DFT results

Crystal  Space group  Case  Theory  Remark  Electron affinity (EA) [eV]
CdHg4Te5  Imm2, No. 44  (100)-oriented surface, film 9.2 angstroms in thickness  DFT-PBEsol  doubtful: the cells may differ in a second way, such as a distortion that only some of them made, so their differences needn't come from the stated change  4.20
Mg2HfO4  C2/m, No. 12  (100)-oriented surface, film 15.8 angstroms in thickness  rev-vdW-DF2  -  2.59
CsTlCu2Cl4  I222, No. 23  (100)-oriented surface, film 14.7 angstroms in thickness  r2SCAN+D3(BJ)-ATM  -  2.69
CaPS3  -  freestanding sheet  DFT-r2SCAN  -  3.96
CdIn4As4Se  R3m, No. 160  (11-20)-oriented surface, film 8.6 angstroms in thickness  SOGGA  -  4.04
ScAlTa2O8  Cmmm, No. 65  (010)-oriented surface, film 10.1 angstroms in thickness  HSEsol  -  4.43
Na2TlPS4  I-42m, No. 121  (100)-oriented surface, film 14.1 angstroms in thickness  r2SCAN+rVV10  -  3.18
Cd2ZnTe3  C2, No. 5  (100)-oriented surface, film 13.5 angstroms in thickness  DFT-HSE06  -  3.65
Pb3SnS4  R-3m, No. 166  (10-10)-oriented surface, film 6.0 angstroms in thickness  DFT-HSE06  -  4.13
hexagonal lanthanum(III) bromide  -  (0001)-oriented surface, film 11.1 angstroms in thickness  sX-LDA  -  3.19
NaIBr3  P-1  (100) surface, 11.1 Å film  DFT-r2SCAN  -  4.86
Fr2ScAgCl6  Fm-3m  (110) surface, 14.7 Å film  DFT-HSE06  -  2.95
BaVSn2F8  P-1, No. 2  (010)-oriented surface, film 5.5 angstroms in thickness  HISS  -  1.78
ZrNbO4  I41md  (110) surface, 9.6 Å film  DFT-r2SCAN  -  3.80
BaCrO4 (barium chromate(VI))  Cmcm, No. 63  (001)-oriented surface, film 4.0 angstroms in thickness  DFT-HSE06  -  3.25
MgCdSTe  R3m, No. 160  (11-20)-oriented surface, film 4.3 angstroms in thickness  DFT-r2SCAN  -  3.16